First-principles data

gas-phase reaction SiMe(NMe2)3 → SiMe(NMe2)2 + NMe2 by a collision-limit estimate on ωB97M(2)//PBE0-D3(BJ) (remark: not checked against measurements) -> upper-bound log10 k(p→∞) at 200 °C, with k in s⁻¹ -25.1, upper-bound log10 k(p→∞) at 300 °C, with k in s⁻¹ -17.1, upper-bound log10 k(p→∞) at 400 °C, with k in s⁻¹ -11.5
gas-phase reaction NHI2 → NHI + I by a collision-limit estimate on PBE0-D3(BJ) (remark: not checked against measurements) -> upper-bound log10 k(p→∞) at 200 °C, with k in s⁻¹ 2.3, upper-bound log10 k(p→∞) at 300 °C, with k in s⁻¹ 4.7, upper-bound log10 k(p→∞) at 400 °C, with k in s⁻¹ 6.4
gas-phase reaction Mo(OMe)5 → Mo(OMe)4 + OMe by a collision-limit estimate on ωB97M(2)//PBE0-D3(BJ) (remark: not checked against measurements; a ground state's spin is unsure) -> upper-bound log10 k(p→∞) at 200 °C, with k in s⁻¹ -15.4, upper-bound log10 k(p→∞) at 300 °C, with k in s⁻¹ -9.6, upper-bound log10 k(p→∞) at 400 °C, with k in s⁻¹ -5.6
gas-phase reaction Ir(iPr-amd)(chd) → Ir(iPr-amd) + chd, chd: 1,3-cyclohexadiene, iPr-amd: N,N'-diisopropylacetamidinato by a collision-limit estimate on ωB97M(2)//PBE0-D3(BJ) (remark: not checked against measurements) -> upper-bound log10 k(p→∞) at 200 °C, with k in s⁻¹ -28.1, upper-bound log10 k(p→∞) at 300 °C, with k in s⁻¹ -19.6, upper-bound log10 k(p→∞) at 400 °C, with k in s⁻¹ -13.6
the gas-phase reaction GaCl2(NiPr2) → GaCl2 + NiPr2 by a collision-limit estimate on ωB97M(2)//PBE0-D3(BJ) (remark: not checked against measurements) -> upper-bound log10 k(p→∞) at 200 °C, with k in s⁻¹ -14.8, upper-bound log10 k(p→∞) at 300 °C, with k in s⁻¹ -8.7, upper-bound log10 k(p→∞) at 400 °C, with k in s⁻¹ -4.4
gas-phase reaction [ZnH2]2 → 2 ZnH2 by a collision-limit estimate on r2SCAN-D4//PBE0-D3(BJ) (remark: not checked against measurements) -> upper-bound log10 k(p→∞) at 200 °C, with k in s⁻¹ 8.9, upper-bound log10 k(p→∞) at 300 °C, with k in s⁻¹ 10.0, upper-bound log10 k(p→∞) at 400 °C, with k in s⁻¹ 10.7
gas-phase reaction Zr(NMe2)4(NH2Me) → Zr(NMe2)4 + MeNH2 by a collision-limit estimate on PBE0-D3(BJ) (remark: not checked against measurements) -> upper-bound log10 k(p→∞) at 200 °C, with k in s⁻¹ 12.9
gas-phase reaction Si(CH2SiMe3)Cl3 → SiCl3 + CH2SiMe3 by a collision-limit estimate on PBE0-D3(BJ) (remark: not checked against measurements) -> upper-bound log10 k(p→∞) at 200 °C, with k in s⁻¹ -21.8, upper-bound log10 k(p→∞) at 300 °C, with k in s⁻¹ -14.4, upper-bound log10 k(p→∞) at 400 °C, with k in s⁻¹ -9.2
the gas-phase reaction Si(allyl)Cl3 → SiCl3 + allyl by a collision-limit estimate on ωB97M(2)//PBE0-D3(BJ) (remark: not checked against measurements) -> upper-bound log10 k(p→∞) at 200 °C, with k in s⁻¹ -17.8, upper-bound log10 k(p→∞) at 300 °C, with k in s⁻¹ -11.3, upper-bound log10 k(p→∞) at 400 °C, with k in s⁻¹ -6.8
gas-phase reaction BiCl → Bi + Cl by a collision-limit estimate on CCSD(T)//PBE0-D3(BJ) (remark: not checked against measurements; spin-orbit coupling is treated only roughly) -> upper-bound log10 k(p→∞) at 200 °C, with k in s⁻¹ -16.0, upper-bound log10 k(p→∞) at 300 °C, with k in s⁻¹ -10.6, upper-bound log10 k(p→∞) at 400 °C, with k in s⁻¹ -6.8
gas-phase reaction WPhF5 → WF5 + Ph by a collision-limit estimate on ωB97M(2)//PBE0-D3(BJ) (remark: not checked against measurements) -> upper-bound log10 k(p→∞) at 200 °C, with k in s⁻¹ -7.8, upper-bound log10 k(p→∞) at 300 °C, with k in s⁻¹ -3.0, upper-bound log10 k(p→∞) at 400 °C, with k in s⁻¹ 0.3
gas-phase reaction MoF5(NH2) → MoF5 + NH2 by a collision-limit estimate on ωB97M(2)//PBE0-D3(BJ) (remark: not checked against measurements) -> upper-bound log10 k(p→∞) at 200 °C, with k in s⁻¹ -5.6, upper-bound log10 k(p→∞) at 300 °C, with k in s⁻¹ -1.3, upper-bound log10 k(p→∞) at 400 °C, with k in s⁻¹ 1.7